Computed values

Q: What does r2SCAN give for the (13-41) surface of Ti3V2Os3 (space group R-3m)?
A: The surface energy is 3.17 J/m2.

Q: What does r²SCAN+rVV10 give for the (013) surface plane of SrAgBi (space group Pnma, #62)?
A: The surface energy is 0.75 J/m2.

Task: estimate the r2SCAN result for the (118) surface of MnFe2IrB2 (space group I41md).
Answer: surface energy 2.57 J/m2

Task: estimate the r2SCAN result for the (311) surface plane of Ru₂P (space group Fm3̄m, #225).
Answer: surface energy 1.90 J/m2

Q: What does r2SCAN give for the (111) surface plane of FeCoIr₂ (space group I4̄m2, #119)?
A: The surface energy is 2.45 J/m2.

Task: estimate the r²SCAN+D4 result for the (100) surface plane of TeS₂ (space group C2, #5).
Answer: surface energy 0.13 J/m2

Task: estimate the r²SCAN+rVV10 result for the (213̄1) surface plane of Cs₇Sn₇SbSe₁₂ (space group R3, #146) (remark: perhaps lowered by a distortion).
Answer: surface energy 0.21 J/m2

Task: estimate the r²SCAN+rVV10 result for the (211) surface plane of HgZn₄Se₅ (space group I4̄, #82).
Answer: surface energy 0.64 J/m2

Q: What does r²SCAN+rVV10 give for the (301) surface plane of CsCu₂F₆ (space group I4₁/amd, #141) (remark: perhaps lowered by a distortion)?
A: The surface energy is 0.67 J/m2.

Q: What does r2SCAN give for the (01-12) surface of SnP2O7 (space group R-3)?
A: The surface energy is 0.69 J/m2.

Task: estimate the r²SCAN+U result for the (101̄1) surface plane of FeScO₃ (space group P6₃/mmc, #194).
Answer: surface energy 1.41 J/m2

Q: What does r2SCAN give for the (101) surface of SrTcO3 (space group Pnma)?
A: The surface energy is 1.39 J/m2.

Q: What does r2SCAN give for the (102) surface plane of stannite-type Cu₂ZnSiS₄?
A: The surface energy is 0.60 J/m2.

Task: estimate the r2SCAN result for the (100) surface plane of Na₆Li₅Cu₃SnTe₉ (space group C222₁, #20).
Answer: surface energy 0.22 J/m2

Task: estimate the r2SCAN result for the (101̄4) surface plane of GaBS₃ (space group R3̄c, #167).
Answer: surface energy 0.11 J/m2

Q: What does r2SCAN give for the (111) surface plane of TcTe₂O₆ (space group I4cm, #108) (remark: may be polar)?
A: The surface energy is 0.72 J/m2.

Task: estimate the r2SCAN result for the (010) surface plane of TaMn₂Fe₆ (space group Imm2, #44).
Answer: surface energy 2.19 J/m2

Task: estimate the r2SCAN result for the (101̄4) surface plane of LiBe₄P₃ (space group R3̄m, #166).
Answer: surface energy 0.55 J/m2

Q: What does r²SCAN+rVV10 give for the (013) surface plane of CaAgBi (space group Pnma, #62)?
A: The surface energy is 0.75 J/m2.

Task: estimate the r2SCAN result for the (211) surface plane of Li₆Ta₄Mn₅H₃₀ (space group I4̄, #82) (non-spin-polarized).
Answer: surface energy 0.95 J/m2

Task: estimate the r2SCAN result for the (100) surface plane of Cu₃GaIr₄Os₂Ta₂S₁₆ (space group I4̄2m, #121).
Answer: surface energy 0.70 J/m2

Q: What does r2SCAN give for the (01-11) surface of YZnON (space group P3m1) (remark: may be polar)?
A: The surface energy is 1.31 J/m2.

Task: estimate the r2SCAN result for the (100) surface plane of chalcopyrite BeSiP₂.
Answer: surface energy 1.36 J/m2

Q: What does r2SCAN give for the (111) surface plane of Co₆RhPt (space group P4/mmm, #123)?
A: The surface energy is 2.35 J/m2.